DFT results

Task: estimate the HSE06 hybrid DFT result for NaZn2BO4 (space group I-42m).
Answer: calculated least direct gap 4.56 eV and calculated band gap with spin-orbit coupling 4.37 eV

Task: estimate the r2SCAN+rVV10 result for ZrTa₂Se₆ (space group No. 12).
Answer: shear modulus 28.0 GPa, Young's modulus 68.3 GPa, Poisson ratio 0.22, density 7.39 g/cm³, hydrostatic bulk modulus 34.1 GPa and universal anisotropy index 3.2

Task: estimate the r2SCAN meta-GGA result for ScNiPtAl (space group F-43m).
Answer: interband ε2 (3 eV) 11 and interband ε2 (5 eV) 11

Q: What does r2SCAN meta-GGA give for AuAs₄ (space group No. 14)?
A: The colour CIELAB (L*) is 72, the colour CIELAB (a*) is 1, the colour CIELAB (b*) is -1 and the colour CIELAB (C*) is 2.